Simulation summary

Ir2Lu5 [C2/c, #15], (001) surface, 10.4 Å film; MACE-MPA-0 (machine-learned potential); γ_surf: 1.16 J/m2
TaSnTiS6 [Cm, #8], neutral missing S atom (v(S)) (next to 2 Sn and 1 Ti), 27-atom cell, from the pure elements; r²SCAN (remark: doubtful: it includes the strain energy of another functional's geometry); formation energy E_f: 1.36 eV
Au8Ir [I4/mmm, #139], Cu-on-Au substitution (Cu(Au)) (next to 11 Au and 1 Ir), 12.5% Cu; r2SCAN+D3(BJ)-ATM+SOC; DOS near E_F (about ±0.4 eV): 0.519 states/eV per atom
CuCoAc2O6 [C2/m, #12]; r²SCAN (remark: doubtful); DOS near E_F (about ±0.4 eV): 0.178 states/eV per atom; spin polarization near E_F: -24.39 %; highest spin moment of any atom: 2.610 μB